DFT results

With HSE06 with spin-orbit coupling where it matters, over all directions, we obtain for orthorhombic NdInO3 (neodymium indate) [Pnma] (remark: without spin-orbit coupling) an electron effective mass of 0.40 m0. With HSE06+D3, we obtain for tetragonal CuAg2PSe4 [I-4] a calculated direct band gap of 1.51 eV, a bandgap calculated with spin–orbit coupling (SOC) of 1.44 eV, a crystallographic density D_x of 5.80 g/cm3 and an energy above the convex hull of competing phases of 20 meV/atom. With DFT-r2SCAN, we obtain for Cs5H4 [P-3m1] a net spin moment of 0.00 μB per atom. With DFT-HSE06, we obtain for Y14H3O14F11 [R3] a calculated band gap E_g of 5.76 eV. Calculations on monoclinic Ca2FeAlO5 (tetracalcium aluminoferrite) [P21/m] (element: O) with r2SCAN+U yield a surface oxygen vacancy formation energy of 2.28 eV. With derived from HSE06, and from the study of doping limits (r2SCAN+rVV10, against HSE06's band edges), we obtain for monoclinic Tb5CsS8 [C2/m] a doping-limit window width of 3.04 eV. With DFT-r2SCAN, we obtain for IrPtSn4 [P4/mmm] a crystallographic density D_x of 10.86 g/cm3, an energy above the convex hull of competing phases of -22 meV/atom and a density of states at the Fermi level of 0.22 per eV per atom. With DFT-r2SCAN, we obtain for orthorhombic V2LaSr2O7 [Cmcm] a cell volume per atom of 12.6 A^3/atom.